* τ-B6Co21V2: r2SCAN + SOC spin contribution to the magnetization 1.05 T